First-principles data

Compound  Space group  System  Method  Remark  Result  observed
Ca2AuP  Fm-3m, No. 225  -  SOGGA11  -  lowest optical phonon at the zone centre (negative if imaginary) 71.63 cm⁻¹  -
TiZr5  C2/m  -  r²SCAN  -  lowest optical phonon at the zone centre (negative if imaginary) -74.00 cm⁻¹  -
SrAu2Zn  R-3m, No. 166  on the lattice of SrRh2Zn  SevenNet-l3i5 (machine-learned potential)  -  lowest optical phonon at the zone centre (negative if imaginary) 45.27 cm⁻¹  -
Au4In7Pd  P-43m, No. 215  -  r²SCAN  -  lowest optical phonon at the zone centre (negative if imaginary) 11.19 cm⁻¹  -
ordered Sn0.125Si0.375Ge0.5  P3m1, No. 156  at 0.5 GPa  r²SCAN  -  lowest optical phonon at the zone centre (negative if imaginary) 48.85 cm⁻¹  -
Cs2BiOF5  I4mm, No. 107  -  r²SCAN  -  lowest optical phonon at the zone centre (negative if imaginary) 40.68 cm⁻¹; mean electronic relative permittivity 2.221; long-wavelength refractive index (mean over directions) 1.490; birefringence (extraordinary less ordinary index) 0.034  -
Ba2ZrTiO6  Fm-3m  +1.5% uniaxial strain along [111]  r²SCAN  -  lowest optical phonon at the zone centre (negative if imaginary) 90.00 cm⁻¹; mean electronic relative permittivity 5.134; long-wavelength refractive index (mean over directions) 2.266; birefringence (extraordinary less ordinary index) 0.012  -
ordered In0.8Al0.2Sb  R3m, No. 160  -  PET-OMat-S (machine-learned potential)  -  lowest optical phonon at the zone centre (negative if imaginary) 22.73 cm⁻¹  -
CaMgIn2  Fm-3m, No. 225  -  SevenNet-0 (machine-learned potential)  -  lowest optical phonon at the zone centre (negative if imaginary) 61.09 cm⁻¹  -
CaZnSi  P6_3/mmc, No. 194  -  HISS  -  lowest optical phonon at the zone centre (negative if imaginary) 97.56 cm⁻¹  -
PbRuTeO6  P312, No. 149  at 2.5 GPa  vdW-DF2  -  lowest optical phonon at the zone centre (negative if imaginary) 86.81 cm⁻¹  -
Cu3Au2Sn  C2/m, No. 12  -3% biaxial strain in the (010) plane, other dimensions held  r²SCAN  -  lowest optical phonon at the zone centre (negative if imaginary) 82.09 cm⁻¹  -
Heusler ZrCu2In  -  -  r²SCAN  -  lowest optical phonon at the zone centre (negative if imaginary) 130.4 cm⁻¹  -
ordered Fe2As0.5P0.5  Imma, No. 74  -  PET-OMat-S (machine-learned potential)  not the ground state  lowest optical phonon at the zone centre (negative if imaginary) 89.26 cm⁻¹  -
MgTiIrRh  F-43m, No. 216  -  r²SCAN  -  lowest optical phonon at the zone centre (negative if imaginary) 184.8 cm⁻¹  -
CuBiW2O8  P1, No. 1  +0.5% biaxial strain in the (001) plane  PBEsol  -  lowest optical phonon at the zone centre (negative if imaginary) 26.82 cm⁻¹; mean electronic relative permittivity 6.657; long-wavelength refractive index (mean over directions) 2.580  -
Ta3Cu2  I4/mmm  -  BEEF-vdW  -  lowest optical phonon at the zone centre (negative if imaginary) 95.79 cm⁻¹  -
PtPbSeTe  Pmn2_1, No. 31  -  r2SCAN+rVV10  -  lowest optical phonon at the zone centre (negative if imaginary) 34.36 cm⁻¹  -
CaTiNbIr2  I-4m2, No. 119  -  PET-OMat-S (machine-learned potential)  -  lowest optical phonon at the zone centre (negative if imaginary) 112.9 cm⁻¹  -
BeAg2SnTe4  I-42m  +0.75% shear strain between [100] and [001]  PBEsol  -  lowest optical phonon at the zone centre (negative if imaginary) 37.23 cm⁻¹  -
ordered Zr0.5Hf0.5C  R3m, No. 160  -  CHGNet 0.3.0 (machine-learned potential)  -  lowest optical phonon at the zone centre (negative if imaginary) 31.61 cm⁻¹  -
CaTe  P6_3/mmc, No. 194  +1.5% uniaxial strain along [1-100]  PBEsol  -  lowest optical phonon at the zone centre (negative if imaginary) 83.94 cm⁻¹; mean lattice thermal conductivity at 300 K 4.671 W/(m K); lattice thermal conductivity across the c axis at 300 K 4.369 W/(m K); lattice thermal conductivity along the c axis at 300 K 5.276 W/(m K); mean lattice thermal conductivity at 300 K with a single isotope of each element 4.801 W/(m K)  -
NaCdPSe4  I-4  on the lattice of NaCdPS4  PBEsol  -  lowest optical phonon at the zone centre (negative if imaginary) 15.35 cm⁻¹; mean electronic relative permittivity 5.999; long-wavelength refractive index (mean over directions) 2.449; birefringence (extraordinary less ordinary index) -0.149  -
BiAlSe3  R3m, No. 160  -  r2SCAN+D3(BJ)  -  lowest optical phonon at the zone centre (negative if imaginary) 48.34 cm⁻¹  -
Lu2AsBi  R-3m  -  PBEsol  -  lowest optical phonon at the zone centre (negative if imaginary) 87.43 cm⁻¹  -
CaO  -  +2% biaxial strain in the (110) plane, other dimensions held  BLYP+D3  -  lowest optical phonon at the zone centre (negative if imaginary) 238.0 cm⁻¹  -
ZnPbF6  R-3, No. 148  +1% uniaxial strain along [1-100]  r²SCAN  -  lowest optical phonon at the zone centre (negative if imaginary) 117.9 cm⁻¹  -
Ga4P2AsSb  P-4m2, No. 115  -  GFN1-xTB (tight binding)  -  lowest optical phonon at the zone centre (negative if imaginary) 40.29 cm⁻¹  -
NiO  P3m1, No. 156  -  PBEsol  -  lowest optical phonon at the zone centre (negative if imaginary) 35.90 cm⁻¹  -
hcp Au  P6_3/mmc, No. 194  +1% uniaxial strain along [11-20], other dimensions held  HSE06  -  lowest optical phonon at the zone centre (negative if imaginary) 45.63 cm⁻¹  -
PdAuZn  Cm, No. 8  -  r²SCAN  -  lowest optical phonon at the zone centre (negative if imaginary) 65.56 cm⁻¹  -
AlAs  -  +2% biaxial strain in the (111) plane  PBEsol  -  lowest optical phonon at the zone centre (negative if imaginary) 338.6 cm⁻¹; mean electronic relative permittivity 9.785; long-wavelength refractive index (mean over directions) 3.128; birefringence (extraordinary less ordinary index) -0.042  unstrained AlAs (F-43m): refractive index = 3.1 (at 676.6 nm); unstrained AlAs (sphalerite, F-43m): electronic permittivity = 8.16 (extrapolated to high frequency)